DFT results

* Sc6NiZn5 [Cmmm]: r²SCAN+rVV10 average DOS within approximately ±0.4 eV of the Fermi level 0.677 states/eV per atom